DFT results

Formula  Symmetry  Method  Formation energy from the elements [eV/atom]  measured
Eu2 Nb2 O10 Zr1  I4₁/a  DFT (r2SCAN)  -3.3  -
C1 Hf3 Mn1 N3  Pm-3m  DFT (r2SCAN)  -1.5  -
La2 Mn3 O9  P-3m1  DFT (r2SCAN)  -2.6  -
Al1 Li1 Si2 Sr2  Pnma  DFT (r2SCAN)  -0.4  -
As1 I3 S24  R3m  r2SCAN+D4  0.0  -
B2 C1 Mo3  Cmmm  DFT (r2SCAN)  -0.3  -
B3 Ir1 Ru2 Ta3  Pmma  DFT (PBE)  -0.6  -
As9 Co4 Sb3  R3  DFT (PBE)  -0.2  -
dolomite (CaMg(CO₃)₂)  -  hybrid DFT (HSE06)  -2.2  formation enthalpy -558.8 kcal/mol (298 K)
S1 Tl2  P-3  HSE06+D3  -0.4  S1 Tl2 (R-3): formation enthalpy -22.7 kcal/mol (298 K)
Fe4Ni5Ge3  I-4m2  DFT (r2SCAN)  -0.1  -
MnSO4  P-1  r2SCAN+U  -1.8  MnSO4 (Cmcm): formation enthalpy -1065.3 kJ/mol (298 K)